Simulation summary

| Formula | Symmetry | Method | G [GPa] | Elastic modulus [GPa] |
|---|---|---|---|---|
| CdGa6Te10 | C2 | r2SCAN+rVV10 | 19 | 48 |
| Bi4MnFe3O12 | P1 | r2SCAN+rVV10 | 45 | 119 |
| KCrO2 | P63/mmc | r2SCAN+rVV10 | 81 | 202 |
| Ca2BN | C2/m | r²SCAN | 26 | 65 |
| Co3Ru | Pm-3m | r²SCAN | 77 | 204 |
| WRu3 | P-6m2 | r²SCAN | 145 | 379 |
| Hf2CSe MAX phase | - | r²SCAN | 119 | 289 |
| TiV8W3 | P3m1 | r²SCAN | 85 | 227 |
| Zn3SeS2 | Cmc21 | r2SCAN+rVV10 | 33 | 86 |
| ThCo2Al5 | Immm | r²SCAN | 64 | 162 |
| CaCoOS | P63mc | r2SCAN+rVV10 | 38 | 99 |
| Ti2MoAu | P4/mmm | r²SCAN | 46 | 127 |
| BaCdSn3 | I4mm | r²SCAN | 13 | 36 |
| Li24Nb7WO32 | Cm | r²SCAN | 63 | 157 |
| Sr15Cu8MgIr8O48 | P1 | r2SCAN+U | 53 | 139 |
| Zr2NbC3 | P-3m1 | r²SCAN | 192 | 461 |